Simulation summary

Calculations on a neutral vacant Os site in Br$_{6}$K$_{2}$Os [Fm-3m] (36-atom cell, chemical potentials of the pure elements) with r2SCAN+rVV10 (remark: doubtful: it includes the strain energy of another functional's geometry) yield an E$_{f}$ of 3.36 eV.